Task: estimate the r2SCAN result for LuNb2AlC2 (P63/mmc).
Answer: ρ_calc 7.84 g cm⁻³, formation energy with respect to competing phases 47 meV atom⁻¹, cohesive energy per atom 6.62 eV atom⁻¹ and density of states at the Fermi level 0.27 per eV per atom

Q: What does PBE give for Ir3Y4 (I-43d)?
A: The cell volume per atom is 22.7 Å3/atom.

Task: estimate the r2SCAN result for CdPt (P4/mmm).
Answer: cell volume per atom 17.0 Å3/atom

Task: estimate the r2SCAN result for AlGa2Rh (P4_2/mnm).
Answer: E_form -0.46 eV atom⁻¹

Task: estimate the r2SCAN result for BaSiN2 (C2/c).
Answer: ρ_calc 4.94 g cm⁻³, formation energy with respect to competing phases 142 meV atom⁻¹ and cohesive energy per atom 5.30 eV atom⁻¹

Task: estimate the r2SCAN+D4 result for AlHgCuCl6 (C2).
Answer: cell volume per atom 25.5 Å3/atom

Q: What does r2SCAN+rVV10 give for CrK2Cl6 (I4/mmm)?
A: The ρ_calc is 2.60 g cm⁻³, the formation energy with respect to competing phases is 28 meV atom⁻¹, the cohesive energy per atom is 3.25 eV atom⁻¹ and the density of states at the Fermi level is 0.14 per eV per atom.

Task: estimate the r2SCAN result for Ta2BS2 (P-3m1).
Answer: cell volume per atom 17.1 Å3/atom